When Ru(0001) with adsorbed cyclo-CH2CH2CH2CH2CH2CH2CH2CH2 is calculated with r²SCAN+rVV10//rev-vdW-DF2 (remark: the same calculation in rev-vdW-DF2 missed its lab check on binding energies), the harmonic Gibbs free energy of adsorption at 10 Pa and 200 °C is 0.09 eV, the harmonic Gibbs free energy of adsorption at 10 Pa and 300 °C is 0.34 eV and the harmonic Gibbs free energy of adsorption at 10 Pa and 400 °C is 0.60 eV.
When (CH3)3CNH2 on the (111) surface of molybdenum is calculated with RPBE//rev-vdW-DF2 (remark: the same calculation in rev-vdW-DF2 missed its lab check on binding energies), the harmonic Gibbs free energy of adsorption at 10 Pa and 200 °C is 0.69 eV, the harmonic Gibbs free energy of adsorption at 10 Pa and 300 °C is 0.94 eV and the harmonic Gibbs free energy of adsorption at 10 Pa and 400 °C is 1.19 eV.
When TaI5 adspecies on the Al termination of Al3Ta(110) is calculated with RPBE//rev-vdW-DF2 (remark: the same calculation in rev-vdW-DF2 missed its lab check on binding energies; some starts fell apart, so it may be short-lived), the harmonic Gibbs free energy of adsorption at 10 Pa and 200 °C is 0.32 eV, the harmonic Gibbs free energy of adsorption at 10 Pa and 300 °C is 0.60 eV and the harmonic Gibbs free energy of adsorption at 10 Pa and 400 °C is 0.88 eV.
When HN(CH3)2 on Si-terminated h-MoSi2(10-11) is calculated with optB88-vdW//rev-vdW-DF2 (remark: the same calculation in rev-vdW-DF2 missed its lab check on binding energies), the harmonic Gibbs free energy of adsorption at 10 Pa and 200 °C is 0.05 eV, the harmonic Gibbs free energy of adsorption at 10 Pa and 300 °C is 0.31 eV and the harmonic Gibbs free energy of adsorption at 10 Pa and 400 °C is 0.57 eV.
When AlCl on the Al/Ni-terminated (110) surface of NiAl is calculated with RPBE//rev-vdW-DF2 (remark: the same calculation in rev-vdW-DF2 missed its lab check on binding energies), the harmonic Gibbs free energy of adsorption at 10 Pa and 200 °C is -0.84 eV, the harmonic Gibbs free energy of adsorption at 10 Pa and 300 °C is -0.60 eV and the harmonic Gibbs free energy of adsorption at 10 Pa and 400 °C is -0.37 eV.
We ran optB88-vdW//rev-vdW-DF2 on Al(Me-amd)(CH3)2 adsorbed on Rh(111) (Me-amd: N,N'-dimethylacetamidinate) (remark: the same calculation in rev-vdW-DF2 missed its lab check on binding energies; some starts fell apart, so it may be short-lived) and found that its harmonic Gibbs free energy of adsorption at 10 Pa and 200 °C is -0.77 eV, its harmonic Gibbs free energy of adsorption at 10 Pa and 300 °C is -0.42 eV and its harmonic Gibbs free energy of adsorption at 10 Pa and 400 °C is -0.08 eV.
We ran optB88-vdW//rev-vdW-DF2 on Ir(211) with adsorbed cyclo-CH2CH2CH2CHCH (remark: the same calculation in rev-vdW-DF2 missed its lab check on binding energies) and found that its harmonic Gibbs free energy of adsorption at 10 Pa and 200 °C is -0.81 eV, its harmonic Gibbs free energy of adsorption at 10 Pa and 300 °C is -0.53 eV and its harmonic Gibbs free energy of adsorption at 10 Pa and 400 °C is -0.26 eV.
We ran RPBE//rev-vdW-DF2 on AlCl2I adsorbed on Al-terminated theta-CuAl2(001) (remark: the same calculation in rev-vdW-DF2 missed its lab check on binding energies) and found that its harmonic Gibbs free energy of adsorption at 10 Pa and 200 °C is 0.08 eV, its harmonic Gibbs free energy of adsorption at 10 Pa and 300 °C is 0.34 eV and its harmonic Gibbs free energy of adsorption at 10 Pa and 400 °C is 0.60 eV.
We ran rev-vdW-DF2 on SiH3CH3 adspecies on the Si termination of Mo3Si(110) (remark: this method missed its lab check on binding energies) and found that its harmonic Gibbs free energy of adsorption at 10 Pa and 200 °C is -0.19 eV, its harmonic Gibbs free energy of adsorption at 10 Pa and 300 °C is 0.06 eV and its harmonic Gibbs free energy of adsorption at 10 Pa and 400 °C is 0.31 eV.
We ran optB88-vdW//rev-vdW-DF2 on SiCl2 adsorbed on Si-terminated Mo5Si3(110) (remark: the same calculation in rev-vdW-DF2 missed its lab check on binding energies) and found that its harmonic Gibbs free energy of adsorption at 10 Pa and 200 °C is -1.25 eV, its harmonic Gibbs free energy of adsorption at 10 Pa and 300 °C is -0.99 eV and its harmonic Gibbs free energy of adsorption at 10 Pa and 400 °C is -0.74 eV.
When SiCl2 adsorbed on Si-terminated C54-TiSi2(111) is calculated with r²SCAN+rVV10//rev-vdW-DF2 (remark: the same calculation in rev-vdW-DF2 missed its lab check on binding energies), the harmonic Gibbs free energy of adsorption at 10 Pa and 200 °C is -0.93 eV, the harmonic Gibbs free energy of adsorption at 10 Pa and 300 °C is -0.67 eV and the harmonic Gibbs free energy of adsorption at 10 Pa and 400 °C is -0.42 eV.
We ran rev-vdW-DF2 on cyclo-CH(SiH3)CHCHCHCH adsorbed on the Co/Si-terminated CoSi2(110) surface (remark: this method missed its lab check on binding energies) and found that its harmonic Gibbs free energy of adsorption at 10 Pa and 200 °C is 0.01 eV, its harmonic Gibbs free energy of adsorption at 10 Pa and 300 °C is 0.31 eV and its harmonic Gibbs free energy of adsorption at 10 Pa and 400 °C is 0.60 eV.
We ran rev-vdW-DF2 on adsorbed SiH3N(C(CH3)(NCH(CH3)2))(CH(CH3)2) on NiSi(111) (Ni/Si termination) (remark: this method missed its lab check on binding energies) and found that its harmonic Gibbs free energy of adsorption at 10 Pa and 200 °C is 0.21 eV, its harmonic Gibbs free energy of adsorption at 10 Pa and 300 °C is 0.52 eV and its harmonic Gibbs free energy of adsorption at 10 Pa and 400 °C is 0.84 eV.
When Al(C2H5)I2 adsorbed on Al/Sc-terminated Al3Sc(111) is calculated with rev-vdW-DF2 (remark: this method missed its lab check on binding energies; some starts fell apart, so it may be short-lived), the harmonic Gibbs free energy of adsorption at 10 Pa and 200 °C is -0.96 eV, the harmonic Gibbs free energy of adsorption at 10 Pa and 300 °C is -0.68 eV and the harmonic Gibbs free energy of adsorption at 10 Pa and 400 °C is -0.41 eV.
When Al(CH3)2F on the Al/Rh-terminated (110) surface of RhAl is calculated with r²SCAN+rVV10//rev-vdW-DF2 (remark: the same calculation in rev-vdW-DF2 missed its lab check on binding energies), the harmonic Gibbs free energy of adsorption at 10 Pa and 200 °C is -0.59 eV, the harmonic Gibbs free energy of adsorption at 10 Pa and 300 °C is -0.30 eV and the harmonic Gibbs free energy of adsorption at 10 Pa and 400 °C is -0.02 eV.
We ran optB88-vdW//rev-vdW-DF2 on WOBr2 on the (110) surface of tungsten (remark: the same calculation in rev-vdW-DF2 missed its lab check on binding energies; some starts fell apart, so it may be short-lived) and found that its harmonic Gibbs free energy of adsorption at 10 Pa and 200 °C is -3.73 eV, its harmonic Gibbs free energy of adsorption at 10 Pa and 300 °C is -3.43 eV and its harmonic Gibbs free energy of adsorption at 10 Pa and 400 °C is -3.13 eV.
We ran r²SCAN+rVV10//rev-vdW-DF2 on CH3CHO on the (111) surface of copper (remark: the same calculation in rev-vdW-DF2 missed its lab check on binding energies) and found that its harmonic Gibbs free energy of adsorption at 10 Pa and 200 °C is 0.62 eV, its harmonic Gibbs free energy of adsorption at 10 Pa and 300 °C is 0.84 eV and its harmonic Gibbs free energy of adsorption at 10 Pa and 400 °C is 1.06 eV.
We ran r²SCAN+rVV10//rev-vdW-DF2 on CH3C(CH2)OH on the Ru/Si-terminated CsCl-type RuSi(110) surface (remark: the same calculation in rev-vdW-DF2 missed its lab check on binding energies) and found that its harmonic Gibbs free energy of adsorption at 10 Pa and 200 °C is 0.24 eV, its harmonic Gibbs free energy of adsorption at 10 Pa and 300 °C is 0.50 eV and its harmonic Gibbs free energy of adsorption at 10 Pa and 400 °C is 0.75 eV.
We ran rev-vdW-DF2 on Al(CH3CH(CH2)CH3)2(N(CH3)2) adsorbed on Al-terminated γ-TiAl(110) (remark: this method missed its lab check on binding energies) and found that its harmonic Gibbs free energy of adsorption at 10 Pa and 200 °C is -0.29 eV, its harmonic Gibbs free energy of adsorption at 10 Pa and 300 °C is 0.02 eV and its harmonic Gibbs free energy of adsorption at 10 Pa and 400 °C is 0.34 eV.
We ran rev-vdW-DF2 on CH3NC(CH3)NCH2 on the (0001) surface of cobalt (remark: this method missed its lab check on binding energies) and found that its harmonic Gibbs free energy of adsorption at 10 Pa and 200 °C is -1.08 eV, its harmonic Gibbs free energy of adsorption at 10 Pa and 300 °C is -0.79 eV and its harmonic Gibbs free energy of adsorption at 10 Pa and 400 °C is -0.50 eV.
We ran rev-vdW-DF2 on Ir(acac)3 adsorbed on Si-terminated IrSi(011) (axes b < a < c) (acac: acetylacetonate) (remark: this method missed its lab check on binding energies) and found that its harmonic Gibbs free energy of adsorption at 10 Pa and 200 °C is -0.27 eV, its harmonic Gibbs free energy of adsorption at 10 Pa and 300 °C is 0.09 eV and its harmonic Gibbs free energy of adsorption at 10 Pa and 400 °C is 0.44 eV.
We ran optB88-vdW//rev-vdW-DF2 on H2 adsorbed at the Ni-terminated (100) face of δ-Ni2Si, with axes b < a < c (remark: the same calculation in rev-vdW-DF2 missed its lab check on binding energies) and found that its harmonic Gibbs free energy of adsorption at 10 Pa and 200 °C is 0.47 eV, its harmonic Gibbs free energy of adsorption at 10 Pa and 300 °C is 0.66 eV and its harmonic Gibbs free energy of adsorption at 10 Pa and 400 °C is 0.85 eV.
When AlCpI2 adsorbed on Al/Ir-terminated IrAl(110) is calculated with r²SCAN+rVV10//rev-vdW-DF2 (remark: the same calculation in rev-vdW-DF2 missed its lab check on binding energies; some starts fell apart, so it may be short-lived), the harmonic Gibbs free energy of adsorption at 10 Pa and 200 °C is -2.54 eV, the harmonic Gibbs free energy of adsorption at 10 Pa and 300 °C is -2.22 eV and the harmonic Gibbs free energy of adsorption at 10 Pa and 400 °C is -1.90 eV.
We ran r²SCAN+rVV10//rev-vdW-DF2 on N2 adsorbed on Si-terminated PtSi(011) (axes b < a < c) (remark: the same calculation in rev-vdW-DF2 missed its lab check on binding energies) and found that its harmonic Gibbs free energy of adsorption at 10 Pa and 200 °C is 0.75 eV, its harmonic Gibbs free energy of adsorption at 10 Pa and 300 °C is 0.92 eV and its harmonic Gibbs free energy of adsorption at 10 Pa and 400 °C is 1.09 eV.